DFT results

formula  symmetry  case  method  remark  energy of formation [eV/atom]
InGaAl2N4  Cm  -  MACE-MPA-0 (machine-learned potential)  -  -0.79
CoPt2Ni  Cm  -  DFT (PBE)  doubtful: it includes the strain energy of another functional's geometry  -0.06
MgCdInGa3O8  R3m  -  DFT (PBE)  doubtful: it includes the strain energy of another functional's geometry  -1.79
BaSr2O3  P-3m1  P-3m1-ordered, unlike-pair fraction 17%  SevenNet-l3i5 (machine-learned potential)  -  -2.63
Zn3SeTe2  P63mc  -  SevenNet-l3i5 (machine-learned potential)  -  -0.53
K2PbO3  Cmcm  -  MACE-MPA-0 (machine-learned potential)  -  -1.37
SnC3O8  C2  -  DFT (r2SCAN)  -  -1.09
AsGa3N2Sb2  Cm  -  SCAN  doubtful: it includes the strain energy of another functional's geometry  -0.02
GeBi2Sb2Te7  P-3m1  -  DFT (LDA)  doubtful: it includes the strain energy of another functional's geometry  -0.14
Nb4VCr2N7  C2/m  -  DFT (r2SCAN)  doubtful: it includes the strain energy of another functional's geometry  -1.01
CdPb3O4  P4mm  -  PBE+D3(BJ)  -  -1.03
Mo3P  I-42m  -  DFT (PBE)  doubtful: it includes the strain energy of another functional's geometry  -0.36